First-principles data

At the PET-OMAD-S (machine-learned potential) level, tetragonal LaPd2Al2 in No. 129 (+1.5% biaxial strain in the (001) plane, other dimensions held) (remark: without LO-TO splitting) shows a maximum zone-center phonon frequency (no LO-TO splitting) of 280 cm^-1. At the mBEEF level, orthorhombic PbSn2MgTe4 in No. 25 (remark: doubtful: the gap is so narrow that the bands may be crossed or inverted) shows a calculated Eg^dir of 0.358 eV. At the DFT (PBEsol) level, rhombohedral SrPbCl6 in No. 166 (on the lattice of SrPtCl6) (remark: doubtful) shows a hole effective mass (harmonic mean over directions) of 0.642 m_0. At the mBEEF level, cubic Fe6PtPd in No. 225 (+1.5% uniaxial strain along [001]) shows a magnetic moment of 2.3 Bohr magnetons per atom. At the DFT (PBEsol) level, Pb2CdSn3S6 in C2/m shows a cell length a of 17.73 angstrom, a cell parameter along the b axis of 4.087 angstrom, a cell parameter along the c axis of 8.168 angstrom, a density ρ of 6.209 g cm⁻³, a mean NN distance of 2.741 angstrom and a conventional-cell β of 103.6 deg. At the MACE-MPA-0 (machine-learned potential) level, monoclinic MoIr3Co2 in No. 12 shows a volume per atom of 14 Å³ per atom. At the rVV10 level, monoclinic C7H8Cl2O4 in No. 5 (at 2 GPa) (remark: doubtful: two programs disagree under rVV10) shows a hole effective mass (harmonic mean over directions) of 7.122 m_0. According to DFT (PBEsol), orthorhombic Cs2GeClBr3 in No. 71 (remark: doubtful) has an ε∞ (isotropic average) of 5.847 and a direction-averaged n(0) of 2.418. At the rev-vdW-DF2 level, PICl6 in P-421m shows a calculated VBM–CBM gap of 2.0 eV. At the HISS level, CuSnBi in R-3m (at 3 GPa) shows a volume per atom of 23 Å³ per atom. At the optB86b-vdW+U level, monoclinic C10H24N2NiO6 in No. 5 (at 2 GPa) shows a magnetic moment of 0.0 Bohr magnetons per atom. At the SCAN+rVV10 level, hexagonal scandium monotelluride (ScTe) in No. 194 (-0.75% biaxial strain in the (10-10) plane) shows a density of states within about 0.2 eV of the Fermi energy of 0.561 states/eV per atom, a strain energy of 1.154 meV/atom and an avg. in-plane stress (+ = tension) of -0.768 GPa. At the MACE-MPA-0 (machine-learned potential) level, monoclinic Eu2Pd2Ag in No. 15 shows a volume per atom of 24 Å³ per atom. According to r2SCAN meta-GGA, Fe5Pt3 in I-4m2 has a density ρ of 13.28 g cm⁻³, a mean NN distance of 2.609 angstrom, a cell length a of 3.806 angstrom, a cell parameter along the c axis of 14.92 angstrom and an average Fe-site bond length (12 nearest neighbors) of 2.666 angstrom. At the HSE06 hybrid DFT level, trigonal TiSn3S7Te in No. 156 (-1.2% uniaxial strain along [11-20]) shows a calculated VBM–CBM gap of 0.0 eV. At the LAK level, Cd3Mg2Te5 in R3m (+2.4% biaxial strain in the (0001) plane) shows a hole effective mass (harmonic mean over directions) of 0.390 m_0. At the MVS level, monoclinic C14H24Sn2 in No. 12 shows a calculated VBM–CBM gap of 5.1 eV. At the HSE06 hybrid DFT level, cubic Sr3NiO4 in No. 221 (remark: not the ground state; doubtful) shows an average electron effective mass of 0.63 m_0. According to r2SCAN meta-GGA, monoclinic nickel germanide (NiGe) in No. 12 has a shortest interatomic distance involving Ni of 2.333 angstrom. At the OFR2 level, tetragonal YZr2Au3 in No. 123 shows a density of states within about 0.2 eV of the Fermi energy of 1.012 states/eV per atom. According to DFT (PBEsol), monoclinic Au2CdPbS3Te in No. 8 (on the lattice of Ag2CdPbS3Te) (remark: doubtful: a control may not isolate what it is meant to, or may not be quite as described) has a density of states within about 0.2 eV of the Fermi energy of 0.392 states/eV per atom, a VRH shear modulus G of 5.95 GPa and a Young's modulus (Voigt–Reuss–Hill average) of 16.67 GPa. According to rev-vdW-DF2, hexagonal ordered Ga0.5Al0.5Se in No. 187 (-3% biaxial strain in the (0001) plane, other dimensions held) has a hole effective mass (harmonic mean over directions) of 0.330 m_0, a median of the optical transition energies of 4.745 eV, a strain energy of 17.77 meV/atom and an avg. in-plane stress (+ = tension) of -3.950 GPa. At the r²SCAN+D3(BJ)-ATM level, triclinic C14H22CuN4 in No. 2 shows a largest atomic spin magnetic moment of 0.615 μ_B. According to LAK, ScHfAl4 in F-43m has a spectral reflectance at 589 nm of 63.05 %, a refractive index at a wavelength of 589 nm of 4.427, an extinction coefficient k at 589 nm of 4.297, a refractive index at a wavelength of 193 nm of 1.290 and an extinction coefficient k at 193 nm of 2.608.